regular Ga atom (as a self-trapping site) near the interface of amorphous SiO2 on amorphous InGaZnO4, 5.4 Å into the amorphous InGaZnO4 from interface 1, at a site bonded to 4 O, Fermi level at the VBM of amorphous InGaZnO4 / HISS (remark: one site in one model; not checked against measurements) / E_f(q = 0) relative to the neutral as-built site 0.00 eV
a regular In atom (as a self-trapping site) near the interface of amorphous HfO2 on amorphous In3GaZn2O8, 3.1 Å into the amorphous In3GaZn2O8 from interface 1, at a site bonded to 5 O, Fermi level at the VBM of amorphous In3GaZn2O8 / DFT-r2SCAN (remark: one site in one model; not checked against measurements) / E_f(q = 0) relative to the neutral as-built site 0.00 eV
regular Ge-Ge bond site in the near-interface region of Ge(001) with a nitrided GeO2 dielectric, 1.1 Å into the Ge from interface 2, at a site bonded to 3 Ge + 1 N, Fermi level at the VBM of Ge / DFT-HSE06 (remark: one site in one model; not checked against measurements) / E_f(q = +2) relative to the neutral as-built site 1.16 eV / E_f(q = 0) relative to the neutral as-built site 0.00 eV